According to DFT (r2SCAN), interstitial Co in FeSi-type RuSi (space group P213) has a Q_Bader(Co), q = +1 of -1.25 e and a Q_Bader(Co), q = -1 of -1.42 e.
At the r²SCAN+rVV10 level, tricarbonyl(1,3-cyclohexadiene)ruthenium adsorbed on a full inhibitor layer of (dimethylamino)trimethylsilane (bound by SiMe3(NMe2) + H* → SiC3H9* + C2H7N; 2.8 per nm²), less one molecule per cell, on amorphous SiO2 with 4.1×10¹⁴ OH/cm² (1.45 nm² cell) (remark: one patch of a glass that a learned potential made; the slab has a lower form) shows a nearest-neighbor distance from the molecule's H to surface O of 2.35 Å, a z-position of the precursor Ru relative to the top heavy atom of the undisturbed layer of 0.6 Å and a Bader charge of the adsorbate of -0.01 e.
According to r²SCAN+rVV10, monoclinic (P21/c) HfO2 with Sc on 12.5% of the cation sites and Nb on 12.5% of the cation sites (stress-free, one quasi-random Hf24Sc4Nb4O64 cell) has an effective coordination number of O of 3.4 and a d_mean(O), bond length of 2.113 Å.
At the optB86b-vdW on r²SCAN geometries level, Ta5N6 (space group P63/mcm) shows a ΔH_f of -1.30 eV per atom.
At the PBEsol (partly with r²SCAN force constants) + T-matrix and Boltzmann transport level, Sn_Zn in GaInZnO4 (space group R3m) (ordered model, charge +2, no free-carrier scattering, averaged over directions) (remark: the same calculation in r2SCAN missed its lab check on dopants that give free carriers; the defect's scattering is probably a little low; the real, disordered material conducts heat much less well) shows a κ_L at room temperature with 1 × 10¹⁷ defects/cm³ of 23.2 W/mK, a phonon heat conductivity for 1 × 10¹⁸ defects per cubic centimetre at room temperature of 23.2 W/mK, a phonon thermal conductivity at room temperature and a defect density of 1 × 10¹⁹ cm⁻³ of 22.8 W/mK, a lattice thermal conductivity at room temperature for a defect concentration of 1 × 10²⁰ cm⁻³ of 20.3 W/mK and a phonon thermal conductivity at room temperature and a defect density of 1 × 10²¹ cm⁻³ of 13.0 W/mK.
At the r²SCAN+rVV10 level, the reaction MoO2Cl* → MoO2* + Cl* (further dissociation; following MoO2Cl2 → MoO2Cl* + Cl*; the grafted Mo is bonded to three Ru of the surface) on Ru(0001) clean surface (1.01 nm² cell) (remark: not checked against measurements; a higher saddle may lie on the way) shows an activation energy E_a of 0.53 eV and a reverse barrier height E_b,rev of 0.24 eV.
According to DFT (r2SCAN), K on Ga's site in β-Ga2O3 (space group C2/m) (in its lowest form at each charge) (remark: not checked against measurements) has a lowest principal elastic dipole moment at charge -2 and E_F = E_v (positive sign: defect expands the lattice) of 17.4 eV, a second-largest principal value of the elastic dipole tensor P_ij at q = -2 with the Fermi level at the valence band edge (positive sign for expansion) of 20.3 eV and a highest principal component of the elastic dipole tensor, P_max (charge state -2, Fermi level at the valence band maximum, positive for expansion of the host) of 24.6 eV.
According to RPBE//r²SCAN+rVV10, the etch step (*Cl)2(*O)3AlCl → the surface without it + AlCl3(g) (AlCl3 leaving; once the site has reacted with 3 HCl) on bare α-Al2O3(0001) (1.37 nm² cell) (remark: not checked against measurements) has a reaction energy to the separated products of 4.36 eV.